DFT results

PBEsol predicts that the (311) surface of K2Pt (Fm-3m) (11.3 Å film) has an electron affinity χ of 2.19 eV. PBEsol predicts that a (100) slab of tetragonal ScGeTaO6 (P42nm, No. 102) (7.0 Å film) has an electron affinity χ of 4.85 eV. r²SCAN gives the (010) surface of PbTiO3 (C2/m) (7.6 Å film) an electron affinity χ of 2.46 eV. r2SCAN+D3(BJ) gives a (100) slab of orthorhombic BaMg2O3 (Immm, No. 71) (3.5 Å film) an electron affinity χ of 1.50 eV.